Calculated properties

When the reaction O-Zr(NMe2)3* → O-ZrH(NMe2)2* + MeN=CH2 (β-hydride elimination; following O-H* + Zr(NMe2)4 → O-Zr(NMe2)3* + HNMe2; the grafted Zr is bonded to one O and one OH of the surface) on α-cristobalite SiO2(101) with 4.9 single silanols per nm² (1.63 nm² cell) is calculated with transition-state theory on ωB97M-V//r²SCAN+rVV10 (remark: not checked against measurements; the products lie above the transition state), the log10 of the rate constant of crossing the barrier in s⁻¹ (100 °C) is -8.9, the log10 of the rate constant of crossing the barrier in s⁻¹ (200 °C) is -4.4, the log10 of the rate constant of crossing the barrier in s⁻¹ (300 °C) is -1.5 and the log10 of the rate constant of crossing the barrier in s⁻¹ (400 °C) is 0.6.